Computed values

* thermal ALD of Ni2Si on Ni-terminated δ-Ni2Si(100) (b < a < c setting) using Ni(CH2CHCH2)2 followed by SiH2I2, doses: 10 Pa for 2 s then 100 Pa for 10 s, with 5 s purges: a mean-field microkinetic model on optB88-vdW//rev-vdW-DF2 (worse than guessing on published processes) (remark: this model missed its lab check; growth from the precursor alone may be false; the precursor already loosens a ligand as it lands; the model has no sink for the precursor's carbon, so any that stays limits growth; some by-products' volatility is assumed; saturation is unsure, as dense layers rebuild the surface; unlimited, CVD-like growth from an endless supply of gas, off the film's composition, with solid C favoured; the amount may depend on the film's assumed reach) net Ni GPC at 300 °C 1400 atoms/nm², net Si GPC at 300 °C 2800 atoms/nm²